Computed values

Within HSE06, a nearest-neighbor B(C)–Ge(Si) pair in 4H-carborundum (4H polytype, charge +1, spin 1, on the hexagonal site of Si and the quasi-cubic site of C, about C1 symmetry, nucleus: Ge with 3 C at 1.94 to 1.96 Å and 1 B at 2.04 Å, part of the defect, 2.04 Å from the atom with the most spin) (remark: the ground state is unsure) is found to have a net spin on the atom (in its Voronoi cell) of 0.085 electrons, a net s spin on the atom (in its PAW sphere) of -0.001 electrons, a net p spin on the atom (in its PAW sphere) of 0.075 electrons and a net d spin on the atom (in its PAW sphere) of 0.016 electrons. Within PBEsol on HSE06 geometries, a nearest-neighbor Sr(Hf)–Hᵢ pair in monoclinic hafnium dioxide in P2₁/c, No. 14 (charge 0, spin 1/2, about C1 symmetry, nucleus: Sr with 7 O at 2.30 to 2.49 Å and 1 H at 2.75 Å, part of the defect, 2.36 Å from the atom with the most spin) (remark: this charge is never the stable one) is found to have a net spin on the atom (in its Voronoi cell) of 0.019 electrons.